diamond cubic silicon (#227), C<sub>Si</sub>–v<sub>Si</sub> center, charge +1, spin 1/2, about C3v symmetry, nucleus: Si with 4 Si at 2.35 to 2.36 Å, 4.06 Å from the atom with the most spin, mean of 3 alike by DD-PBE0 on HSE06 geometries (remark: sensitive to the k-mesh; the isotropic part lacks core polarization) => isotropic hyperfine constant a(²⁹Si) 3.60 MHz, anisotropic ²⁹Si hyperfine constant b (A∥ = a + 2b) -0.66 MHz
4H-silicon carbide (#186), N<sub>C</sub>–v<sub>C</sub> center, 4H polytype, charge 0, spin 1/2, on the hexagonal site of C and the quasi-cubic site of C, about Cs symmetry, nucleus: Si with 4 C at 1.87 to 1.90 Å, 3.06 Å from the atom with the most spin, mean of 2 alike by PBEsol on HSE06 geometries (remark: rough, as it's sensitive to the k-mesh; the isotropic part lacks core polarization) => isotropic hyperfine constant a(²⁹Si) -6.21 MHz, anisotropic ²⁹Si hyperfine constant b (A∥ = a + 2b) -2.49 MHz
beta-silicon nitride, N<sub>i</sub> center, charge -2, spin 1/2, about C1 symmetry, nucleus: Si with 5 N at 1.75 to 1.89 Å, 1.83 Å from the atom with the most spin by PBEsol on HSE06 geometries (remark: this charge is never the stable one; the isotropic part lacks core polarization) => isotropic hyperfine constant a(²⁹Si) 3.76 MHz, anisotropic ²⁹Si hyperfine constant b (A∥ = a + 2b) -2.62 MHz
alpha-quartz silicon dioxide (#154), C<sub>Si</sub>–v<sub>Si</sub> center, charge -3, spin 1/2, about C1 symmetry, nucleus: Si with 4 O at 1.58 to 1.65 Å, 3.59 Å from the atom with the most spin by PBEsol on HSE06 geometries (remark: HSE06, which gave the structure, may spread the hole too far; the isotropic part lacks core polarization) => isotropic hyperfine constant a(²⁹Si) -24.4 MHz, anisotropic ²⁹Si hyperfine constant b (A∥ = a + 2b) -5.01 MHz